Simulation summary

ωB97M-V//r2SCAN+rVV10 run on MeOH adsorbed on α-cristobalite SiO2(101) with 4.9 single silanols per nm², 0.61 intact molecules per nm² (remark: the same calculation in r2SCAN+rVV10 missed its lab check) finished: E_slab+ads − E_slab − E_ads,free = -0.76 eV
r2SCAN run on silicon (Si), substitutional In next to a vacancy, total magnetic moment 0 μB for q = +1 and 1 μB for q = 0 (remark: it has rearranged away from the named sites; such energies were too low in their lab check) finished: vertical luminescence energy for conduction-band electron capture, initial defect charge +1 = 0.58 eV, vertical photoionization energy for electron emission from charge state 0 = 0.62 eV, classical (Franck-Condon) emission energy for radiative hole capture at charge 0 = 0.15 eV, vertical optical transition energy for hole ionization at q = +1 = 0.20 eV
r2SCAN run on amorphous InGaZnO4, 13 non-hydroxyl O atoms (those within 4 Å of the defect) at interstitial H (charge +1; as a hydroxyl; nearest metals Ga at 2.4 Å, Ga at 2.5 Å, Zn at 2.7 Å, Ga at 3.0 Å and Ga at 3.1 Å) (remark: not checked against measurements; a learned potential made the glass; without the cell's charged background, about 0.2 eV higher per unit of positive charge) finished: mean initial-state chemical shift in O 1s binding energy with respect to the same sites in the defect-free host = 0.05 eV
r2SCAN+rVV10 run on N2H4 on unpassivated CoSi2(111), Si-Co-Si trilayer-terminated, 0.91 intact molecules per nm² finished: Q_Bader(adsorbate), net = -0.01 e, work function change upon adsorption = -0.67 eV
HSE06 run on TiCuSi (Pnma), r2SCAN structure, axes b < a < c finished: ρ₀λ product along a (constant mean free path approximation) = 14.4 ×10⁻¹⁶ Ω m², ρ₀λ product along b (constant mean free path approximation) = 22.4 ×10⁻¹⁶ Ω m², ρλ along the c axis at constant λ = 24.0 ×10⁻¹⁶ Ω m², ρ0λ from the directionally averaged conductivity in the constant-mean-free-path approximation = 19.3 ×10⁻¹⁶ Ω m²
HSE06 run on sinoite (disilicon dinitride oxide), Ru interstitial, in the most stable geometry along its diffusion pathway (remark: a rival form or path lies close; the supercell may bias an open shell's anisotropy; not checked against measurements) finished: lowest principal value of the elastic dipole tensor for q = +1, EF = E_VBM (positive = expansive) = -1.1 eV, elastic dipole tensor, middle principal component, q = +1, EF at VBM, positive if the defect expands the lattice = -0.6 eV, largest eigenvalue of the defect force-dipole tensor at charge +1, with the Fermi level at the valence band edge (positive when the defect expands the lattice) = 1.0 eV
ωB97X-D3(BJ) run on gaseous Ru(PH3), name: (phosphine)ruthenium (remark: a species has a lower, rearranged form) finished: Ru Hirshfeld charge = -0.01 e, phosphine Hirshfeld charge = 0.01 e, Hirshfeld spin density on Ru = 2.02, Hirshfeld spin population of the coordinated phosphine = -0.01
r2SCAN + transition-state theory run on O vacancy in amorphous Ga–Zn–O with a cation ratio Ga:Zn of 2:1, 168-atom supercell, sample 7 (remark: a learned potential made the glass; not checked against measurements; corrected for the glass's own relaxation) finished: lg(D / cm² s⁻¹) at 100 °C, Fermi level at EC, with trapping at charge 0 = -23.0, lg(D / cm² s⁻¹) at 200 °C, Fermi level at EC, with trapping at charge 0 = -18.4, lg(D / cm² s⁻¹) at 300 °C, Fermi level at EC, with trapping at charge 0 = -15.5, lg(D / cm² s⁻¹) at 400 °C, Fermi level at EC, with trapping at charge 0 = -13.4
r2SCAN-D4/SMD//B3LYP-D4 run on aqueous cleavage of the Si-O bond of Si(C2H5)(OH)2-OSiH3 (a cluster model of a low-k film or a silane's monolayer) by F⁻, plus 3 explicit H2O, etchant conc. 1 M, proceeding associatively (remark: this method missed its lab check) finished: Gibbs free energy of the reactant complex relative to the separated reactants at 25 °C = 13.9 kJ mol⁻¹, G(TS1) − G(separated reactants) for Si–F formation at 25 °C = 55.9 kJ mol⁻¹, Gibbs free energy change for forming the intermediate adduct from the separated reactants at 25 °C = 42.3 kJ mol⁻¹, Gibbs free energy change ΔG on going from the separated reactants to the second TS (Si–O scission) at 25 °C = 61.4 kJ mol⁻¹, product-complex free energy at 25 °C, referenced to the free reactants = 21.8 kJ mol⁻¹
transition-state theory on optB88-vdW//r2SCAN+rVV10 run on amorphous Si3N4 with 4.3 NH2 and 4.3 NH per nm², reaction N-H* + MoO2Cl2 → N-MoO2Cl* + HCl at a full inhibitor layer of benzotriazole (bound by benzotriazole + NH2* → C6H4N3* + NH3; 3.4 per nm²), less one molecule per cell,, 1.16 nm² cell, gas at 10 Pa (remark: not checked against measurements; its edge-sharing tetrahedra may be unusually reactive; one patch of a glass that a learned potential made; the slab has a lower form; with estimated vibrations) finished: log10 of the rate constant from the adsorbed state in s⁻¹ at 400 °C = 1.8
PBEsol run on Ge(100)-(2×1), with one OH and one H on each dimer, and every OH on the same side of the row, band of the Ge-H stretch of GeH bonded to three Ge (4 modes per cell), 1.3 nm² cell finished: average length of the bonds undergoing the stretching vibration = 1.548 Å
PBEsol run on Ge-substituted rutile TiO2 (6 Ge_Ti per 8-f.u. cell), one quasi-random cell, stress-free, space group Imm2, the ideal rutile cell's axes a ≤ b, single domain at 0 K and fixed strain (remark: the same calculation in r2SCAN+rVV10 missed its lab check; a very soft mode makes the permittivity uncertain along one axis; functionals disagree over twofold along one direction; undoped rutile TiO2 comes out much too soft) finished: lowest principal static dielectric constant = 18.7, intermediate principal static relative permittivity = 32.0, max. principal static k-value = 274
transition-state theory on HSE06-D3(BJ)//r2SCAN+rVV10 with a ωB97M-V cluster correction run on H-covered Si(110) surface, apart from the reacting sites, reaction GeH4(g) → GeH3* + H* (dissociative adsorption) at two bonded surface atoms (bare Ge and bare Ge), lateral cell area of 1.25 nm² (remark: r2SCAN+rVV10 missed its lab check on barriers) finished: log10 of the rate in s⁻¹ per unoccupied site for gas-phase reactant at 1 Torr crossing the barrier at 400 °C = -1.3, log10 of the rate in s⁻¹ per unoccupied site for gas-phase reactant at 1 Torr crossing the barrier at 600 °C = -0.2, log10 of the rate in s⁻¹ per unoccupied site for gas-phase reactant at 1 Torr crossing the barrier at 800 °C = 0.5, log10 of the rate in s⁻¹ per unoccupied site for gas-phase reactant at 1 Torr crossing the barrier at 1000 °C = 1.0, log10 k (s⁻¹) for barrier crossing from the adsorbed state, 400 °C = 5.5, log10 k (s⁻¹) for barrier crossing from the adsorbed state, 600 °C = 7.0
HSE06 run on ferroelectric orthorhombic zirconium oxide, Pd dopant on a Zr site finished: nearest-neighbour Pd–O distance, charge state -1 = 2.02 Å, distance of the Pd atom from the lattice site, charge -1 = 0.30 Å, nearest-neighbour Pd–O distance, charge state -2 = 2.01 Å, distance of the Pd atom from the lattice site, charge -2 = 0.30 Å, nearest-neighbour Pd–O distance, charge state -3 = 2.13 Å, distance of the Pd atom from the lattice site, charge -3 = 0.41 Å
scalar-relativistic CCSD(T) run on As + Rh system (two neutral atoms in free space), zero of energy at infinitely separated atoms, lowest electronic state obtained (remark: not checked against measurements) finished: two-body interaction energy at 0.45 Å separation = 3116.6 eV, two-body interaction energy at 0.5 Å separation = 2221.0 eV, two-body interaction energy at 0.6 Å separation = 1180.0 eV, two-body interaction energy at 0.7 Å separation = 683.7 eV, two-body interaction energy at 0.8 Å separation = 419.7 eV, two-body interaction energy at 0.9 Å separation = 263.6 eV
r2SCAN + a Boltzmann size-effect model run on FeB-type titanium monosilicide, monocrystalline with (001) top facet, current flow along [010], zero surface specularity (remark: not checked against measurements; its bulk resistivity comes from a calculation that missed its lab check) finished: 295 K resistivity of a square nanowire, 5 nm × 5 nm cross-section = 75.0 μΩ cm, 295 K resistivity of a square nanowire, 10 nm × 10 nm cross-section = 47.9 μΩ cm, 295 K resistivity of a square nanowire, 20 nm × 20 nm cross-section = 33.8 μΩ cm
PBEsol ΔSCF on r2SCAN+rVV10 geometries run on (2×2)-O/Ru(0001) (0.25 ML, hcp hollow), surface Ru atom (bonded to H and 9 Ru; 1.2 Å below the adsorbate-free surface's top heavy atom; one of 2 alike) beside intact adsorbed trisilylamine, coverage 0.99 × 10¹⁴ cm⁻² (remark: its lab check passed, but had no case like this; at best metastable, as a reacted form is lower) finished: EB(Ru 3d5/2) (EF = 0, calibrated to one experimental line) = 279.65 eV, Ru 3d5/2 BE shift from the substrate signal = -0.35 eV
scalar-relativistic r2SCAN run on As + Pd system (two neutral atoms in free space), in the lowest electronic state located finished: energy of the second-lowest electron configuration found relative to the lowest at r = 0.3 Å = 0.75 eV, energy of the second-lowest electron configuration found relative to the lowest at r = 0.5 Å = 0.74 eV, energy of the second-lowest electron configuration found relative to the lowest at r = 0.8 Å = 0.58 eV, energy of the second-lowest electron configuration found relative to the lowest at r = 0.9 Å = 0.75 eV, energy of the second-lowest electron configuration found relative to the lowest at r = 1 Å = 0.44 eV, energy of the second-lowest electron configuration found relative to the lowest at r = 1.2 Å = 0.86 eV
r2SCAN ΔSCF on r2SCAN+rVV10 geometries run on hydroxyl-terminated α-Al2O3(0001) at a bridging OH coverage of 15.3 nm⁻², Al atom (bonded to 3 C, and to O of the surface) of intact adsorbed AlEt3, coverage 0.73 × 10¹⁴ cm⁻² (remark: its lab check passed, but had no case like this) finished: Al 2p3/2 BE shift from the substrate signal = -0.89 eV, initial-state Al 2p3/2 chemical shift referenced to the substrate signal = -0.83 eV, final-state contribution to the Al 2p3/2 core-level shift relative to the substrate peak = -0.06 eV
RPBE ΔSCF on r2SCAN+rVV10 geometries run on clean Mo(110), O atom (bonded to 3 Mo of the surface) of reacted CO2 (split into O (on Mo) and CO (on Mo)), coverage 0.89 × 10¹⁴ cm⁻² (remark: other products may be lower) finished: EB(O 1s) (EF = 0, calibrated to one experimental line) = 530.34 eV
RPBE on rescaled r2SCAN geometries run on cubic ruthenium aluminide (RuAl) (Pm-3m), unsupported nanowire of diameter 0.57 nm with its axis along [110], made, 8 atoms/cell, cell formula Al4Ru4 (remark: functionals differ widely on its moments; its moments gain little, and may vanish with more k-points) finished: largest atomic moment, m_max = 0.27 μ_B, lowest signed atom-resolved magnetic moment (positive along the largest moment) = -0.01 μ_B, Σμ_i over all atoms in the 8-atom cell = 0.74 μ_B
r2SCAN+rVV10 run on polar o-phase (Pca21) HfO2 (101) film with 8 layers of metal ions and vacuum on both sides, substitutional N (positive side) and F (negative side) on O sites, 1 of each per 36 Å², polar c-axis (remark: the same calculation in HSE06 missed its lab check; the k-mesh can miss a band edge) finished: IP (bulk VBM, P⁺ surface) = 6.86 eV, ionisation energy I from bulk Ev at the surface with negative bound charge = 7.59 eV
r2SCAN+rVV10 run on La–Al co-doped polar o-phase Hf0.5Zr0.5O2 (Pca2_1) with La on 3.12% and Al on 3.12% of cation sites, compensated by vacancies on 1.56% of O sites, stress-free, Hf15Zr15LaAlO63 SQS supercell, one configuration finished: volume/cation = 33.52 Å^3, average anion off-centring along the polar direction, relative to the fluorite sites = 0.277 Å
ωB97M-V//ωB97X-D3(BJ) run on gas-phase dissociation CF3CH=CHCF3⁻ → CF3CHCH + CF3⁻, parent molecule: (E)-1,1,1,4,4,4-hexafluoro-2-butene (remark: not checked against measurements) finished: 0 K dissociation energy = 3.39 eV
rev-vdW-DF2//r2SCAN+rVV10 run on bare wurtzite ZnO(10-10), reaction Zn* + Hdmae(g) → Zn(dmae)* + H* (on O) (dmae = 2-dimethylaminoethoxide) at a top Zn atom (originally bonded to 3 O), 1.34 nm² cell (remark: not checked against measurements) finished: ΔE_uptake of the ligand = -2.05 eV
scalar-relativistic MP2 run on As + Sn system (two neutral atoms in free space), zero of energy at infinitely separated atoms, lowest electronic state obtained (remark: not checked against measurements) finished: two-body interaction energy at 1.4 Å separation = 29.79 eV, two-body interaction energy at 1.5 Å separation = 18.58 eV, two-body interaction energy at 1.6 Å separation = 11.04 eV, two-body interaction energy at 1.8 Å separation = 2.566 eV, two-body interaction energy at 2 Å separation = -0.997 eV, two-body interaction energy at 2.2 Å separation = -2.191 eV
transition-state theory on rev-vdW-DF2//r2SCAN+rVV10 run on bare C54 TiSi2(001) surface, tricarbonyl(trimethylenemethane)ruthenium adsorbed on a full inhibitor layer of acetic acid (bound by AcOH → C2H3O2* + H*; 3.2 per nm²), less one molecule per cell,, 10 Pa gas pressure, 1.57 nm² cell (remark: not checked against measurements; its electronic state is in doubt; the slab has a lower form; with estimated vibrations) finished: base-10 logarithm of the equilibrium fractional coverage of the intact adsorbate at 250 °C, without reactions = -10.5
r2SCAN+rVV10 run on N on an inner site of S in free-standing monolayer TiS3 (remark: not checked against measurements) finished: neutral-defect formation energy versus N2(g) and α-S = 2.39 eV
r2SCAN+rVV10 run on polar orthorhombic (Pca21) ZrO2 with Be on 3.12% of the cation sites and compensating vacancies on 1.56% of the O sites, stress-free, one quasi-random Zr31BeO63 cell, uniform polarization reversal with the polar and spacer layers swapping roles finished: saddle-point volume per cation site = 33.94 Å^3, computed band gap (at the transition state) = 4.39 eV
optB88-vdW on rev-vdW-DF2 geometries run on clean Ag(111), ordered monolayer of the thiol C12H10S (R-SH → RS* + ½ H2, R = biphenyl-4-yl), surface density 3.47 molecules per nm², 1 in each cell (remark: not checked against measurements; noisy by about 0.05 eV) finished: substrate workfunction (WF) before SAM deposition = 4.77 eV
ωB97X-D3(BJ) run on protonolysis reaction SiH3CH3(g) + HCl(g) → SiH3Cl(g) + CH4(g) finished: activation entropy ΔS‡ at 298 K and 1 bar for the singlet pathway from isolated reactants = -136.0 J/(mol K), ΔZPVE from the separated reactants to the singlet TS = 6.6 kJ mol⁻¹
binary-encounter-Bethe (BEB) theory on Hartree-Fock orbitals with an ωB97M-V threshold run on gaseous AlH(SiMe3), name: hydrido(trimethylsilyl)aluminium (remark: not checked against measurements) finished: electron collisional ionisation rate coefficient in a Maxwellian plasma with kT_e = 2 eV = 1.4e-15 m³/s, electron collisional ionisation rate coefficient in a Maxwellian plasma with kT_e = 3 eV = 6.9e-15 m³/s, electron collisional ionisation rate coefficient in a Maxwellian plasma with kT_e = 5 eV = 3.2e-14 m³/s, electron collisional ionisation rate coefficient in a Maxwellian plasma with kT_e = 10 eV = 1.4e-13 m³/s